{"compound": "In₄NPAs₂", "space_group": "Cm", "system": "+2% biaxial strain in the (001) plane, other dimensions held", "method": "DFT (PBE)", "mean distance to the closest neighbouring atom [angstrom]": 2.437, "shortest In–neighbor distance in the first coordination shell [angstrom]": 2.222, "longest center-to-vertex distance in the In coordination polyhedron [angstrom]": 2.772}